r²SCAN predicts that Al2O3 (C2/m) has a shear modulus of 55.7 GPa, a Young's modulus of 148 GPa, a Poisson ratio of 0.33, a density of 3.08 g/cm³, a hydrostatic bulk modulus of 141 GPa and a universal anisotropy index of 3.8. Experiment gives it a density of 3.56 g/cm³ (θ, monoclinic). Experiment gives Al2O3 (phase not stated) a shear modulus of 159 GPa (ceramic, 99.9% alumina, commercial grade, sonic method), a Young's modulus of 380 GPa (whisker) and a bulk modulus of 250 GPa. Experiment gives Al2O3 (α (corundum), R-3c) a Poisson's ratio of 0.22 (293 K).

r²SCAN predicts that Li3LaSe3 (#148) has a shear modulus of 22.9 GPa, a Young's modulus of 56.9 GPa, a Poisson ratio of 0.24, a density of 3.90 g/cm³, a hydrostatic bulk modulus of 36.8 GPa and a universal anisotropy index of 0.23.

r²SCAN predicts that ThOs2B2 (Fddd) has a shear modulus of 61.7 GPa, a Young's modulus of 169 GPa, a Poisson ratio of 0.37, a density of 13.9 g/cm³, a hydrostatic bulk modulus of 222 GPa and a universal anisotropy index of 1.1.

r²SCAN gives TaNb4Sb4 (#87) a shear modulus of 56.4 GPa, a Young's modulus of 143 GPa, a Poisson ratio of 0.27, a density of 8.98 g/cm³, a hydrostatic bulk modulus of 102 GPa and a universal anisotropy index of 1.4.